Computed values

Crystal; Case; Method; Remark; Log10 of the forward rate constant in s⁻¹ (200 °C); Log10 of the forward rate constant in s⁻¹ (300 °C); Log10 of the forward rate constant in s⁻¹ (400 °C)
bond cleavage in WCl6* forming WCl5* + Cl* on Si-terminated tetragonal WSi2(112) after preadsorption of 6.4 Cl atoms nm⁻²; 1.24 nm² cell; harmonic transition-state theory on RPBE//rev-vdW-DF2; "the surface itself rearranges; it may split as it lands; a ligand has nearly left the adsorbed molecule; the layer has a lower arrangement that the search missed; the barrier may be too high, as the path starts above the reactants' lowest state; the layer rearranges into a higher form than its reference, and a lower one may exist; may include a further rebuilding of the surface; may be too fast, as any rise to the separated fragments isn't counted; the reactant is unbound in this method, so this means little"; 3.0; 4.6; 5.7